Relaxed structures from a DFT study of Sb on Mg's site in MgZnSe2 (P-4m2)

They can include metastable forms and reference structures, such as a clean host or a free molecule. Learned potentials proposed many of the starting structures, and made any amorphous part.

A periodic cell (Mg11SbSe24Zn12, charge -1), relaxed in DD-RSH-CAM:
48
Lattice="-4.0806 -8.1612 -5.8158 4.0806 -8.1612 5.8158 -8.1612 4.0806 5.8158" pbc="T T T"
Zn -6.273 -6.013 -2.782
Se -2.007 -12.339 -1.486
Se -6.124 -8.137 -1.496
Se -1.985 -8.148 -1.483
Se -2.03 -3.988 -1.429
Se -6.288 -4.016 -1.33
Mg 0.005 -12.3 0.012
Mg 0.022 -8.153 0.04
Mg -8.162 -8.137 -0.006
Mg -4.048 -8.12 -0.037
Mg -4.128 -4.067 -0.01
Mg -8.498 -4.055 0.18
Sb -11.486 -3.939 0.431
Se -4.051 -10.175 1.415
Se -0.077 -10.233 1.458
Se -4.075 -6.111 1.505
Se -0.015 -6.065 1.456
Se -4.063 -2.028 1.505
Se -8.115 -6.162 1.557
Se -8.107 -1.972 1.576
Se 0.062 -2.135 1.707
Se -0.018 -13.98 1.887
Zn -6.141 -10.195 2.746
Zn -2.083 -10.258 2.929
Zn 1.951 -10.182 2.867
Zn -6.086 -6.157 2.94
Zn 1.996 -6.216 2.899
Zn -2.022 -6.127 2.886
Zn -6.068 -2.026 2.935
Zn -2.076 -2.032 2.944
Zn -10.096 -6.165 3.015
Zn -10.101 -1.973 3.019
Se -5.86 -12.311 3.893
Se 2.053 -8.214 4.206
Se -6.131 -8.247 4.29
Se -2.042 -8.173 4.272
Se -6.115 -4.093 4.314
Se -2.037 -4.1 4.319
Se -6.111 0.038 4.302
Mg 0.086 -8.221 5.684
Mg -4.07 -8.213 5.761
Mg -4.078 -4.106 5.816
Mg 0.024 -4.11 5.808
Mg -8.142 0.084 5.813
Se -4.161 -6.183 7.238
Se 0.04 -6.208 7.223
Se -4.137 -2.034 7.252
Zn -2.071 -6.232 8.517
